Simulation summary

When trigonal CsTlSnF6 (space group P3m1) is calculated with AM05 (remark: doubtful), the m_e* is 1.92 m₀.

We ran r2SCAN on cubic Sr2HfGeO6 (space group Fm-3m) and found that its m_e* is 0.90 m₀.

When MgSnO3 (space group R3m) is calculated with vdW-DF-cx, the m_e* is 0.18 m₀.

We ran LDA on orthorhombic NaRb3H4 (space group Pmmm) and found that its m_e* is 0.45 m₀.

When wurtzite CdS (space group P6_3mc) (biaxially strained by -2.4% in the (11-20) plane) is calculated with PBEsol, the m_e* is 0.12 m₀. Experiment gives unstrained CdS (P63mc) an electron mass of 0.2 m_e (at Γ).

When alpha-NaCoO2 (ε_[1-100] = +1%, uniaxial) is calculated with TASK (remark: doubtful: the result may have an error that comes from the set-up or the analysis), the m_e* is 1.45 m₀.

We ran r2SCAN on monoclinic Ga6AlN7 (space group C2/m) (remark: doubtful) and found that its m_e* is 0.27 m₀.

When a 2D form of PtSe2 (uniaxial strain ε_yy = -0.5%, y in-plane and ⊥ shortest lattice vector) is calculated with GFN1-xTB (tight binding) (remark: doubtful), the m_e* is 0.44 m₀.

We ran r2SCAN on cubic LaAlO3 (shear strain of +3.38% between the [001] and [110] directions) and found that its m_e* is 0.55 m₀.

When tetragonal LiCuIn2Se4 (space group I-4) (biaxially strained by -1% in the (001) plane) is calculated with PBEsol, the m_e* is 0.07 m₀.

When Pb2SnTiO6 (space group P4mm) is calculated with PBE+U, the m_e* is 0.51 m₀.

We ran PBE on orthorhombic La3NbO7 (space group Cmcm) (remark: doubtful) and found that its m_e* is 1.41 m₀.

When orthorhombic GeSi4 (space group Imma) (with the lattice vectors of SnSi4) is calculated with PBE (remark: doubtful), the m_e* is 0.28 m₀.

We ran PBE+D3(BJ) on cubic Al4AsP3 (space group P-43m) and found that its m_e* is 0.29 m₀.

We ran mBJ on monoclinic GeSi2O6 (space group C2) (biaxially strained by +1% in the (001) plane) and found that its m_e* is 0.65 m₀.

We ran PBEsol on GeSiN2O (space group Cc) and found that its m_e* is 0.43 m₀.